Computed values

## La$_4$Bi$_4$O$_3$S$_8$F (I$\bar{4}$2m, tetragonal)
r²SCAN+rVV10 results
N(E$_F$): 0.19 per eV per atom